Computed values

Compound; Symmetry; System; Functional; Remark; Result
Ca4GeTe2S3; C2; -; PBEsol; -; atomic volume 25.6 Å3/atom
MgZrSe2; P63/mmc; -; r²SCANh; -; calculated energy band gap 0.86 eV
Al4N2AsSb; P3m1; -; r2SCAN; -; calculated energy band gap 0.00 eV
In2Se; P63/mmc; -; r²SCAN-L; -; atomic volume 28.8 Å3/atom
O3SbSr; C2/m; -; r2SCAN; -; electron effective mass m* 0.34 mₑ
Be2Mg2PbTe5; R3m; -; PET-MAD-S 1.6 (machine-learned potential); -; atomic volume 31.1 Å3/atom
Nb2O6Sr; P-31m; (0001)-plane biaxial strain: -2.4%, cell clamped out of plane; PBEsol; doubtful: two programs disagree under PBEsol; strain energy E_s 20.37 meV/atom
BiCa2S5Tl; Cmc21; at 6 GPa; PET-OMat-S (machine-learned potential); -; atomic volume 21.8 Å3/atom
Ag3Ba3Cd2Ge6In; F222; -; optB88-vdW; doubtful: it includes the strain energy of another functional's geometry; enthalpy of formation -0.40 eV/atom
TiPt3Li2; Cmmm; -; r2SCAN; -; "ρ 12.97 g cm⁻³; mean nearest-neighbour distance 2.595 Å; a 4.110 Å; cell parameter along the b axis 11.93 Å; c lattice constant 3.378 Å; Li-site bond length averaged over the 12 nearest neighbours 2.705 Å"
CuO6Ta2; P-421m; -; WC; doubtful: it includes the strain energy of another functional's geometry; energy relative to the ordered P42/mnm structure 8.493 meV/atom
Bi2O6RuTi; R3; -; r2SCAN; -; atomic volume 12.2 Å3/atom
F2OSe; P21/m; -; HSE12; -; calculated energy band gap 6.23 eV
C6H10INO2; P-1; at 4 GPa; r²SCAN+rVV10; doubtful; electron effective mass m* 2.88 mₑ
Rh4Ru; R-3m; -; HSEsol; -; calculated energy band gap 0.00 eV
CdGe4Se5; I4/mmm; -; r2SCAN; -; enthalpy of formation -0.24 eV/atom